Calculations on an interstitial nitrogen atom neighboring an interstitial hydrogen atom (N<sub>i</sub>–H<sub>i</sub>) in monoclinic HfO<sub>2</sub> (μ<sub>tot</sub>(q = +2) = 0 μB, μ<sub>tot</sub>(q = +1) = 1 μB, q = +2 in a metastable atomic configuration) with HISS (remark: one charge is never the lowest (negative U); one vibration describes it poorly; such values missed their lab check) yield a Huang–Rhys factor on the q = +2 potential energy surface, starting from the q = +1 structure of 54, an effective phonon energy ħΩ in charge state +2, along the +2/+1 configuration coordinate of 52 meV and an effective phonon energy ħΩ in charge state +1, along the +2/+1 configuration coordinate of 39 meV.
Calculations on an oxygen-site vacancy neighboring tin substituting for silicon (VO–SnSi) in α-quartz SiO<sub>2</sub> (P3<sub>2</sub>21) (spin state with total moment 0 μB for defect charge +2 and 1 μB for defect charge +1) with r²SCAN (remark: it has rearranged away from the named sites; one charge is never the lowest (negative U); an unsure charge correction; one vibration describes it poorly; such values missed their lab check) yield a Huang–Rhys factor on the q = +2 potential energy surface, starting from the q = +1 structure of 73, an effective phonon energy ħΩ in charge state +2, along the +2/+1 configuration coordinate of 20 meV, a Huang–Rhys factor on the q = +1 potential energy surface, starting from the q = +2 structure of 120 and an effective phonon energy ħΩ in charge state +1, along the +2/+1 configuration coordinate of 22 meV.